Computed values

shorted capacitor of tetragonal (P4mm) BaTiO3 (001) between Ru(0001) electrodes, 11 cation planes thick, ending in BaO, hcp Ru strained to fit the film, single domain, at the interface that the polarization points away from by r²SCAN+rVV10 (remark: not checked against measurements; an interface reacted) -> area-normalised count of contacts from film oxygen to electrode ruthenium 7.4 per nm², d_min(O_film–Ru_electrode) 1.97 Å, mean interfacial bond length between film O and electrode Ru 2.09 Å, area-normalised count of contacts from film barium to electrode ruthenium 27.6 per nm², d_min(Ba_film–Ru_electrode) 3.31 Å, mean interfacial bond length between film Ba and electrode Ru 3.75 Å
a shorted capacitor of polar (Pca21) Hf0.5Zr0.5O2 (111) between Ru(0001) electrodes, 6 cation planes thick, ordered alloy, hcp Ru strained to fit the film, abrupt single-domain model, polarization counted from cubic fluorite, with In in place of all the outermost cations and 1/2 O removed for each outermost cation at its top interface, polarized away from the top interface, at the interface that the polarization points away from by r²SCAN+rVV10 (remark: not checked against measurements; the film reconstructed here) -> area-normalised count of contacts from film oxygen to electrode ruthenium 15.5 per nm², d_min(O_film–Ru_electrode) 1.99 Å, mean interfacial bond length between film O and electrode Ru 2.12 Å, area-normalised count of contacts from film indium to electrode ruthenium 17.7 per nm², d_min(In_film–Ru_electrode) 2.73 Å, mean interfacial bond length between film In and electrode Ru 3.12 Å